Computed values

* Ga₂In₂AsSb₃ (P3m1): GGA-PBEsol elastic constant C44 19.79 GPa, Poisson's ratio (Hill average) 0.291, Vickers hardness (empirical estimate) 3.495 GPa, longitudinal speed of sound in a polycrystal 3.748 km/s, transverse speed of sound in a polycrystal 2.035 km/s, elastic Debye temperature 217.4 K
* ZnSrCl₄ (I4₁/a): SevenNet-0 (machine-learned potential) elastic constant C44 11.84 GPa, Poisson's ratio (Hill average) 0.326, longitudinal speed of sound in a polycrystal 4.020 km/s, transverse speed of sound in a polycrystal 2.042 km/s, elastic Debye temperature 228.5 K
* Al₂Co₅Ti₃ (P4/mmm): SevenNet-0 (machine-learned potential) elastic constant C44 74.11 GPa, Poisson's ratio (Hill average) 0.346, longitudinal speed of sound in a polycrystal 6.019 km/s, transverse speed of sound in a polycrystal 2.923 km/s, elastic Debye temperature 419.6 K
* Sc₂SiS (R-3m): PET-OMat-S (machine-learned potential) elastic constant C44 70.47 GPa, Poisson's ratio (Hill average) 0.283, longitudinal speed of sound in a polycrystal 6.388 km/s, transverse speed of sound in a polycrystal 3.513 km/s, elastic Debye temperature 436.0 K
* NbZr₄C₄ (I4/m): PET-OMat-S (machine-learned potential) elastic constant C44 120.6 GPa, Poisson's ratio (Hill average) 0.204, longitudinal speed of sound in a polycrystal 7.396 km/s, transverse speed of sound in a polycrystal 4.510 km/s, elastic Debye temperature 614.5 K
* SnGe₅Si₂ (I-4): GGA-PBEsol elastic constant C44 58.29 GPa, Poisson's ratio (Hill average) 0.225, Vickers hardness (empirical estimate) 7.154 GPa, longitudinal speed of sound in a polycrystal 5.288 km/s, transverse speed of sound in a polycrystal 3.149 km/s, elastic Debye temperature 363.0 K
* NbHf₂Sb (P4/mmm): MACE-MPA-0 (machine-learned potential) elastic constant C44 59.83 GPa, Poisson's ratio (Hill average) 0.295
* LaIrAl3 (I4mm): MACE-MPA-0 (machine-learned potential) elastic constant C44 39.45 GPa, Poisson's ratio (Hill average) 0.318, longitudinal speed of sound in a polycrystal 4.396 km/s, transverse speed of sound in a polycrystal 2.272 km/s, elastic Debye temperature 277.0 K
* Al₅Mn₂Sc (I4/mmm): PET-OMat-S (machine-learned potential) elastic constant C44 87.00 GPa, Poisson's ratio (Hill average) 0.205, longitudinal speed of sound in a polycrystal 7.182 km/s, transverse speed of sound in a polycrystal 4.373 km/s, elastic Debye temperature 579.5 K
* Ru₂NiPt (P4mm): MACE-MPA-0 (machine-learned potential) elastic constant C44 148.7 GPa, Poisson's ratio (Hill average) 0.267, longitudinal speed of sound in a polycrystal 5.368 km/s, transverse speed of sound in a polycrystal 3.026 km/s, elastic Debye temperature 418.9 K
* Ru₇Mo (P-6m2): PET-MAD-S 1.6 (machine-learned potential) elastic constant C44 102.7 GPa, Poisson's ratio (Hill average) 0.295, longitudinal speed of sound in a polycrystal 5.779 km/s, transverse speed of sound in a polycrystal 3.116 km/s, elastic Debye temperature 432.0 K
* TiFeIrGa (F-43m): GGA-PBEsol elastic constant C44 127.7 GPa, Poisson's ratio (Hill average) 0.289, longitudinal speed of sound in a polycrystal 5.800 km/s, transverse speed of sound in a polycrystal 3.159 km/s, elastic Debye temperature 445.9 K